Simulation summary

| formula | symmetry | case | method | result |
|---|---|---|---|---|
| Ta₃P₅ | Cmcm | +3% biaxial strain in the (010) plane | HISS+SOC | cell volume per atom 19.3 Å3/atom |
| Ti₂S₂SeTe | P3m1 | - | r2SCAN+rVV10 | lattice parameter along the a axis 3.516 Å; lattice parameter c 12.22 Å; theoretical density 4.652 g/cm3; mean NN distance 2.520 Å |